- a-In–Ga–Zn–O with cation ratio In:Ga:Zn = 2:1:2, O atom (bonded to 1 In, 1 Ga and 1 Zn; 2.73 Å from the defect) at an O vacancy (charge 0; the missing O was bonded to 1 In, 1 Ga and 1 Zn; nearest metals Ga at 1.7 Å, Zn at 1.8 Å, Zn at 2.6 Å, In at 2.9 Å and Ga at 3.7 Å): DFT (r2SCAN) (remark: such values missed their lab check; a learned potential made the glass) quadrupole coupling C_Q of ¹⁷O 5.49 MHz, field-gradient asymmetry η 0.49
- a-In–Ga–Zn–O with cation ratio In:Ga:Zn = 2:3:1, O atom (bonded to 1 In, 1 Ga and 2 Zn; 3.28 Å from the defect) at interstitial H (charge -1; as H on metal; nearest metals Zn at 1.6 Å, Zn at 1.8 Å, In at 2.6 Å, Ga at 3.1 Å and Ga at 3.4 Å): DFT (r2SCAN) (remark: such values missed their lab check; a learned potential made the glass; usually not the lowest form at this charge; includes a lasting rearrangement of the glass) quadrupole coupling C_Q of ¹⁷O 2.39 MHz, field-gradient asymmetry η 0.33
- a-Ga-Zn-O (cation ratio Ga:Zn = 1:1), O atom (bonded to 2 Ga and 1 Zn; 3.96 Å from the defect) at interstitial H (charge +1; as a hydroxyl; nearest metals Ga at 2.4 Å, Zn at 2.6 Å, Ga at 2.7 Å, Zn at 2.9 Å and Ga at 3.1 Å): DFT (r2SCAN) (remark: such values missed their lab check; a learned potential made the glass) quadrupole coupling C_Q of ¹⁷O 4.77 MHz, field-gradient asymmetry η 0.69
- a-In–Ga–Zn–O with cation ratio In:Ga:Zn = 4:2:3, O atom (bonded to 3 In and 1 Ga; to 2 In and 1 Ga without the defect; 3.74 Å from the defect) at an O vacancy holding one H (charge -1; as H on metal; the missing O was bonded to 2 In and 1 Ga; nearest metals In at 1.8 Å, In at 1.8 Å, Ga at 2.1 Å, In at 3.1 Å and Ga at 3.2 Å): LAK on r2SCAN geometries (remark: such values missed their lab check; a learned potential made the glass; it may ionize in a larger cell; metals trap two of the electrons, and in HSE06 such forms are almost never as stable as charge +1) quadrupole coupling C_Q of ¹⁷O 3.83 MHz
- a-In–Ga–Zn–O with cation ratio In:Ga:Zn = 3:1:1, O atom (bonded to 4 In at 2.05 to 2.31 Å), quenched sample no. 5, free of defects: DFT (r2SCAN) (remark: such values missed their lab check; a learned potential made the glass) quadrupole coupling C_Q of ¹⁷O 2.08 MHz, field-gradient asymmetry η 0.65
- a-In-Ga-O (cation ratio In:Ga = 1:2), O atom (bonded to 2 Ga at 1.76 to 1.77 Å), quenched sample no. 7, free of defects: HSE06 on r2SCAN geometries (remark: such values missed their lab check; a learned potential made the glass) quadrupole coupling C_Q of ¹⁷O -7.25 MHz
- a-Ga-Zn-O (cation ratio Ga:Zn = 2:1), O atom (bonded to 1 Ga and 2 Zn; 3.56 Å from the defect) at an O vacancy (charge +2; the missing O was bonded to 2 Ga and 1 Zn; nearest metals Ga at 2.3 Å, Zn at 2.3 Å, Ga at 2.4 Å, Ga at 3.1 Å and Ga at 3.4 Å): DFT (r2SCAN) (remark: such values missed their lab check; a learned potential made the glass) quadrupole coupling C_Q of ¹⁷O 4.83 MHz, field-gradient asymmetry η 0.35
- a-In–Ga–Zn–O with cation ratio In:Ga:Zn = 5:1:3, O atom (bonded to 4 In; 3.62 Å from the defect) at an O vacancy holding one H (charge +1; as H on metal; the missing O was bonded to 2 In and 2 Zn; nearest metals In at 1.9 Å, Zn at 2.0 Å, Zn at 2.4 Å, In at 2.6 Å and Ga at 3.5 Å): HSE06 on r2SCAN geometries (remark: such values missed their lab check; a learned potential made the glass) quadrupole coupling C_Q of ¹⁷O 3.77 MHz